Calculations on the (21-30) surface of LuNiAl in P-62m (no spin) with r2SCAN yield an E_surf of 1.69 J m⁻².
With r2SCAN, we obtain for the (0001) rhombohedral Y₈CN₃ surface in No. 166 an E_surf of 0.95 J m⁻².
Calculations on the (101̄0) hexagonal Sc₂Fe₃Si surface in No. 194 with r2SCAN yield an E_surf of 2.04 J m⁻².
Calculations on the (100) monoclinic FeSbTe surface in No. 14 with r2SCAN yield an E_surf of 0.46 J m⁻².
With r2SCAN, we obtain for the (110) orthorhombic ZrFe₄Si₂ surface in No. 58 an E_surf of 2.10 J m⁻².
With r2SCAN+D4, we obtain for the (112̄0) rhombohedral Bi₂TeS₂ surface in No. 160 an E_surf of 0.50 J m⁻².
Calculations on the (001) tetragonal ZrCuSiAs surface in No. 129 with r2SCAN yield an E_surf of 1.51 J m⁻².
With r2SCAN+rVV10, we obtain for the (103) tetragonal Cd₂GeSiAs₄ surface in No. 82 (remark: may be polar) an E_surf of 0.83 J m⁻².